First-principles data

| formula | space group | theory | remark | Ni2CdPb–Ni2HgPb mixing energy (P-6m2 endmembers as reference) [meV per atom] |
|---|---|---|---|---|
| hexagonal CdHg2Ni6Pb3 | P-6m2 | DFT (r2SCAN) | doubtful: it includes the strain energy of another functional's geometry | -1.270 |